DFT results

formula	space group	system	experiment	theory	remark	surface energy [J/m2]
AlCu	Pmmn, no. 59	(001) face, 15.5 Å thick film	-	EAM (force field)	-	1.19
CoNi	P4/mmm, no. 123	(110) face, 5.2 Å thick film	-	PET-OMat-S (machine-learned potential)	-	2.54
Al2AsGa2N3	Cm, no. 8	(010) face, 5.1 Å thick film	-	PBE	-	0.74
Nb	-	(110) face, 11.7 Å thick film	Nb (Im-3m): mean surface energy 2.1 J/m² (high temperature, printed temperature unit doubtful)	MEAM (force field)	-	2.27
AgAsSr	P63/mmc, no. 194	(11-20) face, 4.4 Å thick film	-	PBE	doubtful: it includes the strain energy of another functional's geometry	0.72
ordered Zr0.5Ti0.5N	R-3m, no. 166	(11-20) face, 6.3 Å thick film	-	PBE	-	2.51
CHf	P63/mmc, no. 194	(0001) face, 7.0 Å thick film	CHf (phase not stated): mean surface energy 2.13 J/m² (1723 K, multiphase equilibrium)	PET-MAD-S 1.6 (machine-learned potential)	-	1.81
AuCu3Sn4	P-3m1, no. 164	(10-10) face, 7.4 Å thick film	-	PBE	-	0.70